DFT results

Crystal & Method & Remark & Calculated insulator gap [eV] \\
\hline
film of a-Ca0.9Al0.1O1.05 on GaAs & dielectric-dependent PBE0 & a learned potential made the glass; this method failed its lab check & 5.297 \\
film of a-Y2O3 on GaP & dielectric-dependent PBE0 & a learned potential made the glass; this method failed its lab check & 5.464 \\